orthorhombic MnFeCo14 (Cmmm, #65) | r2SCAN with spin–orbit coupling | orbital moments (spins along a, Mn) 0.017 μB | orbital moments (spins along a, Fe) 0.054 μB | orbital moments (spins along b, Mn) 0.018 μB | orbital moments (spins along b, Fe) 0.053 μB
Ruddlesden-Popper Ba2ZrO4 (I4/mmm, #139), Ba antisite on the Zr site, in the growth that favours it most | r2SCAN with HSE06 band edges (remark: further charges may be stable) | formation energy with Fermi level at valence band top (charge 0) 3.58 eV | formation energy with Fermi level at valence band top (charge -2) 6.86 eV
orthorhombic RhSbS3 (Pnma, #62), Rh self-interstitial | HSE06 | transition level above valence band (+3/+2) 0.36 eV | transition level below conduction band (+3/+2) 0.88 eV | transition level above valence band (0/-1) 0.64 eV | transition level below conduction band (0/-1) 0.60 eV
orthorhombic Co2Pd6Cu (Fmmm, #69) | r2SCAN with spin–orbit coupling | magnetic anisotropy constant 0.70 MJ/m³ | magnetic anisotropy energy 0.27 meV per magnetic atom | magnetic anisotropy field 3.2 T | magnetic hardness parameter 1.72 | bound on the energy product 59 kJ/m³
Pt3AuSn6 (R-3m), 197Au Mössbauer spectrum | r2SCAN | quadrupole splitting (Au) -2.69 mm/s | field gradient Vzz (Au) -25.4 ×10²¹ V/m² | field gradient's asymmetry (Au) 0.00
orthorhombic LaRhPtAl5 (Imm2, #44) | r2SCAN | field gradient Vzz (Pt) 4.96 ×10²¹ V/m² | field gradient's asymmetry (Pt) 0.12
berthierite (FeSb2S4) (Pnma) | r2SCAN | vibrational entropy (50 K) 30.1 J/(mol K) | vibrational entropy (100 K) 84.7 J/(mol K) | vibrational entropy (200 K) 175.0 J/(mol K) | vibrational entropy (298 K) 237.3 J/(mol K) | vibrational entropy (600 K) 354.9 J/(mol K) | vibrational entropy (1000 K) 443.1 J/(mol K)
hexagonal La3Mg3AuTl2 (P-62m, #189) | r2SCAN | field gradient Vzz (Au) -6.97 ×10²¹ V/m² | field gradient's asymmetry (Au) 0.00 | quadrupole coupling size (Au) 92.2 MHz | highest NQR line (Au) 46.1 MHz
Hf3Mn2Au (P4/mmm) | r2SCAN | Neel temperature 1040 K | mean field temperature 1420 K | Curie Weiss temperature 1310 K | magnon bandwidth 549 meV
Zr2Fe (C2/m) | r2SCAN with spin–orbit coupling | orbital moments (spins along [−0.03 0 1], Fe) 0.042 μB
zinc-blende GeSi (F-43m), interstitial Mn | HSE06 | zero phonon line (electron capture at charge +2) 0.73 eV | relaxation energy (electron capture at charge +2) 0.10 eV | mean phonon energy (electron capture at charge +2) 34 meV | emission peak if radiative (electron capture at charge +2) 0.63 eV | emission width at 300 K (electron capture at charge +2) 0.18 eV
rhombohedral Rb5InPb8 (R-3m, #166), electron carriers | r2SCAN with spin–orbit coupling (remark: The undoped crystal's own electrons and holes change the coefficient by 10 μV/K or more up to 10¹⁹ per cm³ at 600 K and up to 10²⁰ at 900 K, and the second set's often at heavier doping and lower temperature too. Those values hang on the gap, and on giving electrons and holes the same relaxation time. r2SCAN usually makes a gap too narrow. HSE06 gives these bands a gap of 0.50 eV) | Seebeck coefficient at 900 K (doping 1e+18 per cm³) 0 μV/K
orthorhombic ordered Mg0.5Zn0.5O (Pmc2_1, #26), Li incorporated on the Zn sublattice | DD-RSH-CAM (remark: further charges may be stable) | transition level above valence band (+1/0) 1.57 eV | transition level below conduction band (+1/0) 4.17 eV
monoclinic FeCo2Ni3 (P2_1/m, #11) | r2SCAN with spin–orbit coupling | orbital moments (spins along [−0.82 0 1], Fe) 0.066 μB | orbital moments (spins along b, Fe) 0.053 μB
Ti2PdAu (P4/mmm) | r2SCAN | field gradient Vzz (Au) -15.8 ×10²¹ V/m² | field gradient's asymmetry (Au) 0.00 | quadrupole coupling size (Au) 208 MHz | highest NQR line (Au) 104 MHz
monoclinic GaV3O8 (Cm, #8) | GW (G0W0@r2SCAN) | calculated band gap 0.7 eV
stack of two MnS monolayers | r2SCAN+rVV10 | normal stiffness 44.1 GPa/nm | shear stiffness 38.6 GPa/nm | gap between the layers' outermost nuclei 2.276 Å
orthorhombic La3GaSi2 (Pnma, #62) | r2SCAN | Neel temperature 123 K | Curie Weiss temperature 189 K
alpha-Si3N4, Re incorporated on the Si sublattice, site 6c at 0.08 0.51 0 | r2SCAN with HSE06 band edges | unpaired electrons (charge +3) 0.00
hexagonal LuAl3C3 (P6_3/mmc, #194), p-type carriers | HSE06 with spin–orbit coupling | Seebeck coefficient at 300 K (doping 1e+21 per cm³) 34 μV/K
RaOs2F12 (P-1) | r2SCAN+rVV10 | field gradient Vzz (Os) -2.37 ×10²¹ V/m² | field gradient's asymmetry (Os) 0.75 | quadrupole coupling size (Os) 49.2 MHz | highest NQR line (Os) 26.8 MHz
Sr2Mg2As3 (C2/m), electrons | r2SCAN with spin–orbit coupling (remark: The undoped crystal's own electrons and holes change the coefficient by 10 μV/K or more up to 10¹⁸ per cm³ at 600 K and up to 10¹⁹ at 900 K, and the second set's often at heavier doping and lower temperature too. Those values hang on the gap, and on giving electrons and holes the same relaxation time. r2SCAN usually makes a gap too narrow. HSE06 gives these bands a gap of 1.00 eV) | Seebeck coefficient at 600 K (doping 1e+21 per cm³) -24 μV/K
LaHfNbIr2 (I-4m2) | r2SCAN | quadrupole coupling size (Hf) 2232 MHz | highest NQR line (Hf) 478 MHz
double perovskite La2CoFeO6 (P2_1/c, #14) | r2SCAN+U | electron effective mass 1.30 m_e
tetragonal Sr5Ni2Sb (I4/mcm, #140) | r2SCAN | field gradient Vzz (Ni) 1.90 ×10²¹ V/m² | field gradient's asymmetry (Ni) 0.33 | quadrupole coupling size (Ni) 7.46 MHz | highest NQR line (Ni) 3.80 MHz | field gradient Vzz (Sb) 4.78 ×10²¹ V/m² | field gradient's asymmetry (Sb) 0.00
orthorhombic MnPd5Au2 (Pbam, #55) | r2SCAN | quadrupole coupling size (Au) 56.5 MHz | highest NQR line (Au) 28.5 MHz
tetragonal Sr2Pd3AuSn4 (P-4m2, #115), 197Au Mössbauer spectrum | r2SCAN | quadrupole splitting (Au) 0.44 mm/s | field gradient Vzz (Au) 4.19 ×10²¹ V/m² | field gradient's asymmetry (Au) 0.00
tetragonal La5Au2Ga (I4/mcm, #140) | r2SCAN | field gradient Vzz (Au) -10.5 ×10²¹ V/m² | field gradient's asymmetry (Au) 0.93 | quadrupole coupling size (Au) 139 MHz | highest NQR line (Au) 78.8 MHz
SrLa2Ni (R3m) | r2SCAN | rms Fermi velocity 2.94 ×10⁵ m/s | spin polarisation of current 6 %
monoclinic Ge3AsP2 (C2/m, #12) | r2SCAN with spin–orbit coupling (remark: The undoped crystal's own electrons and holes change the coefficient by 10 μV/K or more up to 10¹⁹ per cm³ at 900 K, and the second set's often at heavier doping and lower temperature too. Those values hang on the gap, and on giving electrons and holes the same relaxation time. r2SCAN usually makes a gap too narrow. HSE06 gives these bands a gap of 1.07 eV) | undoped Seebeck coefficient (600 K) -34 μV/K | undoped Seebeck coefficient (900 K) -56 μV/K
Fe6IrPt (P4/mmm) | r2SCAN | field gradient Vzz (Ir) 6.13 ×10²¹ V/m² | field gradient's asymmetry (Ir) 0.00 | quadrupole coupling size (Ir) 121 MHz | highest NQR line (Ir) 60.5 MHz | field gradient Vzz (Pt) 11.1 ×10²¹ V/m² | field gradient's asymmetry (Pt) 0.00
monoclinic Li3Fe(CO3)(PO4) (P2_1/m, #11) | r2SCAN+U shifted to the HSE06 gap | onset of direct absorption at 10 per μm 6.34 eV